Simulation summary

Calculations on tetragonal FeSi2 with DFT-r2SCAN yield a permittivity at 633 nm (ε1) of 17 and a permittivity at 633 nm (ε2) of 16. Calculations on calcium rhodium arsenide (Ca2Rh3As2) (No. 12) with DFT-r2SCAN yield a permittivity at 633 nm (ε1) of -0.60 and a permittivity at 633 nm (ε2) of 14. With r²SCAN+rVV10, we obtain for scandium tantalum sulfide (ScTa2S6) (No. 12) a permittivity at 633 nm (ε1) of 12 and a permittivity at 633 nm (ε2) of 6.6. Calculations on MoAl6 intermetallic (No. 63) with DFT-r2SCAN yield a permittivity at 633 nm (ε1) of 16 and a permittivity at 633 nm (ε2) of 27. Calculations on Ca2PtGa7 intermetallic (No. 115) with DFT-r2SCAN yield a permittivity at 633 nm (ε1) of -0.29 and a permittivity at 633 nm (ε2) of 30. With DFT-r2SCAN, we obtain for strontium aluminum germanide (Sr3Al2Ge2) (No. 12) a permittivity at 633 nm (ε1) of 5.9 and a permittivity at 633 nm (ε2) of 12. Calculations on HfVAl6 intermetallic (No. 123) with DFT-r2SCAN yield a permittivity at 633 nm (ε1) of 17 and a permittivity at 633 nm (ε2) of 22. With DFT-r2SCAN, we obtain for CrRu3 intermetallic (No. 194) a permittivity at 633 nm (ε1) of 14 and a permittivity at 633 nm (ε2) of 56. With DFT-r2SCAN, we obtain for SrAu4In4 intermetallic (No. 137) a permittivity at 633 nm (ε1) of -13 and a permittivity at 633 nm (ε2) of 18. Calculations on Ag6ZnSn intermetallic (No. 38) with DFT-r2SCAN yield a permittivity at 633 nm (ε1) of -22 and a permittivity at 633 nm (ε2) of 13. With DFT-r2SCAN, we obtain for Sr2MgIn3 intermetallic (No. 69) a permittivity at 633 nm (ε1) of -8.9 and a permittivity at 633 nm (ε2) of 19. With DFT-r2SCAN, we obtain for Ca3Ni2Sn7 intermetallic (No. 65) a permittivity at 633 nm (ε1) of -3.1 and a permittivity at 633 nm (ε2) of 16. With DFT-r2SCAN, we obtain for Ca3ZnIn intermetallic (No. 63) a permittivity at 633 nm (ε1) of -9.0 and a permittivity at 633 nm (ε2) of 6.8. Calculations on LuPdCuCd (F-43m) with DFT-r2SCAN yield a permittivity at 633 nm (ε1) of -11 and a permittivity at 633 nm (ε2) of 3.3. With DFT-r2SCAN, we obtain for Mg2Pd3In2 intermetallic (No. 166) a permittivity at 633 nm (ε1) of -13 and a permittivity at 633 nm (ε2) of 9.9. Calculations on uranium nickel germanide (UNi2Ge2) (No. 139) with DFT-r2SCAN yield a permittivity at 633 nm (ε1) of -0.42 and a permittivity at 633 nm (ε2) of 15.